Calculated properties

(11-20) CdZnTe<sub>2</sub> surface [R3m], 4.5 Å thick film; DFT-PBE; electron affinity: 3.32 eV
In<sub>2</sub>GaSb<sub>3</sub> [P3m1], neutral vacant antimony site (next to 3 Ga and 1 In), 24 atoms/cell; DFT-r2SCAN (remark: doubtful); density of states within about 0.4 eV of the Fermi level: 0.152 states/eV per atom
LiSrIn<sub>3</sub>P<sub>4</sub> [P-43m], cadmium substituting for indium, with 16.7% cadmium; DFT-PBE (remark: doubtful); net spin moment of the cell: 0.001 μB; largest spin moment on one atom: 0.000 μB
(001) PdAs<sub>2</sub> surface [C2/c], 10.6 Å thick film; DFT-HSE06; computed band gap: 0.00 eV
In<sub>3</sub>Ga<sub>2</sub>AlP<sub>6</sub> [P3m1], germanium substituting for phosphorus (site 3 of 6), with 5.56% germanium; DFT-PBEsol; lattice constant a: 3.998 Å; lattice constant c: 19.81 Å; mean distance from the doped site to its 4 nearest neighbours: 2.556 Å; change in volume per atom: 0.488 %
Heusler MnCo2Si [Fm-3m], Al substituting for Si, 1 in 8; DFT-PBEsol; density of states within about 0.4 eV of the Fermi level: 0.389 states/eV per atom; net spin moment of the cell: 39 μB; largest spin moment on one atom: 2.909 μB
Ga2AlN3 [R3], S substituting for N (site 3 of 4), 8.33% S; DFT-PBE; lattice constant a: 5.627 Å; lattice constant c: 15.97 Å; mean distance from the doped site to its 4 nearest neighbours: 2.317 Å; change in volume per atom: 6.771 %
(001) MoPt<sub>2</sub> surface [Immm], 4.1 Å thick film; DFT-PBEsol; density of states within about 0.2 eV of the Fermi level: 1.881 states/eV per atom
(111) Sn surface [Fm-3m], 5.6 Å thick film; WC; density of states within about 0.2 eV of the Fermi level: 0.413 states/eV per atom
(11-20) WSiC<sub>2</sub> surface [R3m], 6.2 Å thick film; rev-vdW-DF2 (remark: doubtful: the gap is so narrow that the bands may be crossed or inverted); computed smallest direct gap: 0.281 eV
(100) rutile-type SiO<sub>2</sub> surface, 10.6 Å thick film; BKS (force field); surface energy: 3.04 J/m²; vs measured: SiO2 (phase not stated): mean surface energy 0.287 J/m²
IrCuAl4 [R-3m], Pt substituting for Ir, 1 in 4; DFT-PBEsol; density of states within about 0.4 eV of the Fermi level: 0.371 states/eV per atom